Calculated properties

1. Ti₂GdO₅ (space group Pbam, orthorhombic), (101)-oriented surface, Ti-terminated, with GdO₂, pattern: 2 of 2 that end so beneath, from the bulk band edges: r2SCAN+U electron affinity 2.37 eV
2. gamma-Ge₃N₄ (space group Fd3̄m, cubic), (111)-oriented surface, terminated by a half-occupied layer of Ge, with Ge and 4 N beneath, from the bulk band edges: r2SCAN electron affinity 3.42 eV
3. In₂Bi₄S₉ (space group P3̄c1, trigonal), (011̄2)-oriented surface, S-terminated, with 2 S beneath, from the bulk band edges: HSE06 electron affinity 4.28 eV
4. triclinic V₂CoO₆, (100)-oriented surface, terminated by 2 O, with O, 2 V and 2 O beneath, from the bulk band edges: HSE06 electron affinity 6.00 eV
5. β-MoZnO₄, (111)-oriented surface, O-terminated, with O beneath, from the bulk band edges: r2SCAN electron affinity 5.33 eV
6. Mn₂BaO₃ (space group Immm, orthorhombic), (001)-oriented surface, BaO-terminated, with Mn beneath, from the bulk band edges: HSE06 electron affinity 0.21 eV
7. C₁₂H₈MnN₄S₂ (space group C2/c, monoclinic), (010)-oriented surface, terminated by 4 H (out of MnH₄S₂), with 2 C, 2 C, 2 C, 2 C, 2 H, C₂N₂, 2 H, MnS₂ (out of MnH₄S₂) and 2 C beneath, from the bulk band edges: HSE06 electron affinity 0.87 eV
8. yavapaiite-type BaGeP₂O₈ (space group C2/m, monoclinic), (100)-oriented surface, O-terminated, with O and P beneath, from the bulk band edges: HSE06 electron affinity 3.53 eV
9. CdMg₅S₆ (space group C2/m, monoclinic), (111)-oriented surface, Mg₂S₂-terminated, with MgCdS₂ beneath, from the bulk band edges: HSE06 electron affinity 2.74 eV
10. Ba3Sb2O (space group Pbam), (100) surface, ending in O over Ba, from the bulk band edges: HSE06 electron affinity 1.05 eV
11. Tl₂PbSe₂O₈ (space group R3̄m, rhombohedral), (0001)-oriented surface, Tl-terminated, with 3 O beneath, from the bulk band edges: HSE06 electron affinity 1.67 eV
12. BaPF₇ (space group P1̄, triclinic), (011̄)-oriented surface, F-terminated, with F, F and P beneath, from the bulk band edges: HSE06 electron affinity 1.98 eV